Calculated properties

We ran DFT-PBE on Na4Cr4PAs3 (Pmm2) (+2.4% uniaxial strain along [001]) (remark: doubtful: it includes the strain energy of another functional's geometry) and found that its E_strain is 1.485 meV per atom.